DFT results

r2SCAN+rVV10 with HSE06 band edges run on P4/nmm LaOF(100) on P2/c MgWO4(110) finished: valence offset (film less substrate) = 1.07 eV, conduction offset (film less substrate) = 2.65 eV